Zr4InGeN2 (P-6m2) was studied in HSE, where its calculated energy band gap equals 0.0 eV.